Crystal; Symmetry; Case; measured; Method; Remark; Result
Mn₂Au₃; Fmmm; neutral Mn on the Au site (MnAu) (14-fold site), supercell size: 30 atoms, chemical potential limit: Mn-rich; -; WC; doubtful: it includes the strain energy of another functional's geometry; formation enthalpy 0.74 eV
Nb₆CS₇; P1; near pair; -; r²SCAN; -; minimum distance between the two carbon atoms 3.175 Å
Ba₃ZrTi₂O₉; P3̄m1; neutral Ti vacancy (VTi), supercell of 30 atoms; -; GGA-PBEsol; -; "M_tot per cell 4 Bohr magnetons; largest on-site spin moment 0.544 Bohr magnetons"
(0 1 0)-oriented BaSn₅Te₆ surface; C2/m; thickness t = 6.8 Å; -; r²SCAN; -; surface energy σ 0.51 J/m²
Pt3Se4Te2; -; V substituting for Pt (next to 3 Se and 3 Te) in a sheet, 1 in 9; -; r²SCAN; -; "M_tot per cell 1 Bohr magnetons; largest on-site spin moment 1.424 Bohr magnetons"
TiCrC₂; P6₃/mmc; neutral C vacancy (VC), supercell of 32 atoms; -; HSE; -; D(E) averaged from about 0.4 eV below to about 0.4 eV above EF 0.223 states/eV per atom
(112̄0)-oriented trizirconium tetranitride surface; R3̄m; thickness t = 8.5 Å; "bulk Zr3N4 (cubic Th3P4 type, I-43d): band gap = 1.6 eV (direct; spectroscopy combined with theory, soft X-ray spectroscopy)"; HLE16; -; theoretical minimum direct band gap 1.340 eV
Sr₃AuIn₃Ge₂; P6̄2m; -; -; GGA-PBEsol; -; "c33 104.2 GPa; c44 43.72 GPa; Voigt-Reuss-Hill Poisson ratio ν_VRH 0.217; longitudinal wave velocity of the polycrystalline aggregate 3.805 km s⁻¹; polycrystalline shear wave velocity 2.287 km s⁻¹; Debye temperature ΘD from the average sound velocity 256.6 K"
Nb2Ru3In; P4/mmm; (110) surface, 6.7 Å film; -; vdW-DF-cx; -; electron work function 4.35 eV
MgCdZn₆O₈; P3m1; -; -; r²SCAN; -; "theoretical largest gap near EF 1.251 eV; theoretical HOMO-LUMO energy gap ΔEHL 1.251 eV"
H₃Sn₂PCO₃Cl₂; P1̄; As atom occupying a P lattice site (AsP), on 1 of 4 sublattice sites; -; optB88-vdW; doubtful: it includes the strain energy of another functional's geometry; ΔE_sub 3.52 eV
HfSn3S3Se5; P3m1; Sb substituting for S (site 3 of 3), 1 in 9; -; rVV10; -; ΔE_sub 1.54 eV
CaY₂Ru; -; thin film exposing the (110) face, thickness ≈ 10 Å, indices referred to the ordered cell, Mg substituted for the outermost Ca; -; GGA-PBEsol; -; theoretical E_gap 0.00 eV
Ta3NbCr8; P-4m2; -; -; r²SCAN; -; formation energy per atom 0.09 eV/atom
Hg₅Se₂Te₃; Imm2; -; -; MACE-MPA-0 (machine-learned potential); -; "arithmetic mean of the Voigt and Reuss shear moduli 13.96 GPa; Hill-averaged Young's modulus 37.24 GPa; highest Gamma-point phonon wavenumber of the calculated cell 143.8 1/cm; Voigt-Reuss-Hill Poisson ratio ν_VRH 0.334; longitudinal wave velocity of the polycrystalline aggregate 2.753 km s⁻¹; polycrystalline shear wave velocity 1.374 km s⁻¹"
(0 0 1)-oriented PtAu₈ surface; I4/mmm; thickness t = 6.1 Å; -; GGA-PBEsol; -; surface energy σ 1.32 J/m²
α-molybdenum diboride; P6/mmm; C atom occupying a B lattice site (CB), on 1 of 16 sublattice sites; -; GGA-PBEsol; -; D(E) averaged from about 0.4 eV below to about 0.4 eV above EF 0.460 states/eV per atom
(1 1 0)-oriented Ti₄RuPd surface; P4/mmm; thickness t = 8.6 Å; -; vdW-DF; doubtful: it includes the strain energy of another functional's geometry; surface energy σ 2.01 J/m²
Mg₂LaY₂; Cmcm; -; -; GGA-PBEsol; -; mean atomic volume 28.7 Å³ per atom
(112̄0)-oriented Hf₂InN surface; R3m; thickness t = 8.0 Å; -; r2SCAN+SOC; doubtful: it includes the strain energy of another functional's geometry; surface energy σ 1.85 J/m²
BaTlO₆I; P312; neutral interstitial Cu atom (Cuᵢ), supercell of 27 atoms; -; DD-RSH-CAM; -; "M_tot per cell 1 Bohr magnetons; largest on-site spin moment 0.884 Bohr magnetons"
(1 1 0)-oriented Mn₂FePtNi₂ surface; P4mm; thickness t = 3.8 Å; -; r²SCAN; -; "D(E) averaged from about 0.2 eV below to about 0.2 eV above EF 0.707 states/eV per atom; spin polarization P close to the Fermi level -48.94 %; largest on-site spin moment 4.236 Bohr magnetons"
(1 0 0)-oriented Ti₄Co surface; I4/m; thickness t = 14.0 Å; -; LDA; -; electron work function 3.64 eV
θ-tantalum(III) nitride; -; H atom occupying a N lattice site (HN), 25% H-doped; -; HSE12; -; D(E) averaged from about 0.4 eV below to about 0.4 eV above EF 0.217 states/eV per atom
(1 0 0)-oriented MgLaCu₂Al surface; I4̄m2; thickness t = 6.2 Å; -; r2SCAN+SOC; -; surface energy σ 1.17 J/m²
NiIn₆; P4/mmm; -; -; GGA-PBEsol; -; D(E) averaged from about 0.4 eV below to about 0.4 eV above EF 0.482 states/eV per atom
YAg₅; F4̄3m; neutral Y on the Ag site (YAg) (6-fold site), supercell of 24 atoms; -; GGA-PBEsol; -; D(E) averaged from about 0.4 eV below to about 0.4 eV above EF 0.436 states/eV per atom
MgYPdAu; -; (110) film, about 12 Å thick, with Zn for the outermost Au; -; HSE; -; electron work function 3.33 eV
RhBi4; P4/nbm; (110) surface, 19.9 Å film; -; LDA; -; electron work function 3.99 eV
cadmium dibromide; R3̄m; nanosheet, 3-layer-thick film; -; HSE06+D3; -; "average distance from each atom to its closest neighbor 2.793 Å; out-of-plane distance between the outermost atoms 15.98 Å; average layer-to-layer distance 6.437 Å"
Cd₈S₅SeTe₂; Pmm2; Cu atom occupying a Cd lattice site (CuCd) (site 1 of 6), on 1 of 16 sublattice sites; -; r²SCAN; -; "lattice constant a 4.252 Å; cell parameter along the b axis 8.472 Å; unit-cell parameter c 12.18 Å; avg. dopant–NN distance (4 neighbors) 2.466 Å; relative change in volume per atom -2.223 %"
(1 1 0)-oriented Sc₂CoGa surface; Fm3̄m; thickness t = 6.8 Å; -; HSE; not the ground state; total magnetic moment per atom 0.20 μB/atom